Computed values

Crystal; Space group; Functional; Remark; Formation energy [eV per atom]
Ag5InGe; P4/mmm; DFT (LDA); doubtful: it includes the strain energy of another functional's geometry; 0.07